Task: estimate the SevenNet-0 (machine-learned potential) result for SnSi₅Ge₆ (Pmm2).
Answer: bulk modulus 67 GPa

Q: What does TPSS give for V₄CN₃ (Pm3̄m)?
A: The bulk modulus is 327 GPa.

Task: estimate the MACE-MPA-0+D3(BJ) (machine-learned potential) result for SnLi₂TeO₆ (R3).
Answer: bulk modulus 137 GPa

Q: What does SevenNet-0 (machine-learned potential) give for PbSi₄Ge₅ (Imm2)?
A: The bulk modulus is 57 GPa.

Q: What does SevenNet-0 (machine-learned potential) give for Li₂Na₂TeSe (R3m)?
A: The bulk modulus is 22 GPa.

Task: estimate the PBE result for Ni3Si (Pm-3m).
Answer: bulk modulus 212 GPa

Task: estimate the PET-OMat-S (machine-learned potential) result for TaMoN2 (P-6).
Answer: bulk modulus 323 GPa

Q: What does PET-OMAD-S (machine-learned potential) give for Ga₃In₅N₈ (P4̄)?
A: The bulk modulus is 147 GPa.

Task: estimate the PET-OMAD-S (machine-learned potential) result for HfSiC₂ (P6₃mc).
Answer: bulk modulus 165 GPa

Task: estimate the PBE result for AlLa₂ScO₆ (R3).
Answer: bulk modulus 122 GPa

Q: What does r2SCAN+rVV10 give for NbLaBa₂O₆ (C2/m)?
A: The bulk modulus is 133 GPa.

Task: estimate the PET-OMat-S (machine-learned potential) result for Ir₉Mo (P6̄m2).
Answer: bulk modulus 321 GPa

Q: What does PBE give for cubic lead titanate (Pm3̄m)?
A: The bulk modulus is 172 GPa.
In the lab, PbTiO3 (tetragonal perovskite, P4mm) shows a bulk modulus of 85.7 GPa (X-ray diffraction).

Q: What does PET-MAD-S 1.6 (machine-learned potential) give for NaAgCl₂ (R3̄m)?
A: The bulk modulus is 36 GPa.

Q: What does SevenNet-l3i5 (machine-learned potential) give for Sr3AlNbO7 (I4mm)?
A: The bulk modulus is 108 GPa.

Task: estimate the PET-MAD-S 1.6 (machine-learned potential) result for ilmenite-type magnesium metastannate (R3̄).
Answer: bulk modulus 159 GPa